Computed values

Q: What does DFT-r2SCAN give for Ti5Ge4(100) surface [Pnma, #62] (top layer Ge, then 2 Ti and 2 Ti)?
A: The half the trace of the surface stress tensor (tensile positive) is 1.1 N/m.

Q: What does r²SCAN+rVV10 give for a (210)-oriented surface of TaTe4 (tantalum tetratelluride) [P4/mcc, #124] (top layer Te, then Te, a half-occupied layer of Te and Te)?
A: The half the trace of the surface stress tensor (tensile positive) is 0.2 N/m.

Q: What does DFT-r2SCAN give for Ag6MnF12(11-20) surface [R-3, #148] (top layer AgF, then AgF and F)?
A: The half the trace of the surface stress tensor (tensile positive) is -0.1 N/m.

Q: What does DFT-r2SCAN give for LaPdIn4(010) surface [Cmcm, #63] (top layer a half-occupied layer of In, then In)?
A: The half the trace of the surface stress tensor (tensile positive) is 0.9 N/m.

Q: What does r²SCAN+rVV10 give for the (010) surface of CuGaTeSe [Cc] (ending in GaTeSe over Cu)?
A: The half the trace of the surface stress tensor (tensile positive) is 0.6 N/m.

Task: estimate the r²SCAN+U result for ZnMnSiO4(001) surface [Cmcm, #63] (top layer a half-occupied layer of Mn, then O).
Answer: half the trace of the surface stress tensor (tensile positive) 1.1 N/m

Task: estimate the DFT-r2SCAN result for Sr8Rh5(100) surface [Pm-3m, #221] (top layer a half-occupied layer of Rh, then 4 Sr).
Answer: half the trace of the surface stress tensor (tensile positive) -1.2 N/m

Task: estimate the DFT-r2SCAN result for Y2Ni2Au(110) surface [Cmmm, #65] (top layer Y, then Ni).
Answer: half the trace of the surface stress tensor (tensile positive) 1.3 N/m

Task: estimate the DFT-r2SCAN result for the (101) surface of Hf2Pt3 [I4/mmm] (ending in half a plane of Pt over Pt and Hf).
Answer: half the trace of the surface stress tensor (tensile positive) 1.3 N/m

Task: estimate the DFT-r2SCAN result for the (130) surface of Ti6SiN4 [Cmcm] (ending in half a plane of Si over Ti).
Answer: half the trace of the surface stress tensor (tensile positive) 3.2 N/m

Q: What does DFT-r2SCAN give for α-titanium sesquioxide(01-12) surface (top layer O, then Ti)?
A: The half the trace of the surface stress tensor (tensile positive) is 0.5 N/m.

Q: What does DFT-r2SCAN give for Y3Pt2Si2(010) surface [Cmcm, #63] (top layer 2 Y (out of Y2Pt), then Pt (out of Y2Pt) and 2 Si)?
A: The half the trace of the surface stress tensor (tensile positive) is 0.9 N/m.

Q: What does r²SCAN+rVV10 give for La2YHfAs4(111) surface [P2/m, #10] (top layer As, then La2YHfAs2)?
A: The half the trace of the surface stress tensor (tensile positive) is 1.4 N/m.

Q: What does r²SCAN+rVV10 give for C5H5CoN5O3(001) surface [P-1, #2] (top layer H, then HO)?
A: The half the trace of the surface stress tensor (tensile positive) is 0.1 N/m.

Q: What does r²SCAN+rVV10 give for AgInAl4Te8(100) surface [C2, #5] (top layer Te (out of AlTe2), then AlTe (out of AlTe2) and Te)?
A: The half the trace of the surface stress tensor (tensile positive) is 0.4 N/m.

Task: estimate the DFT-r2SCAN result for Zr2Fe(211) surface [I4/mcm, #140] (top layer Fe, then Zr).
Answer: half the trace of the surface stress tensor (tensile positive) 0.9 N/m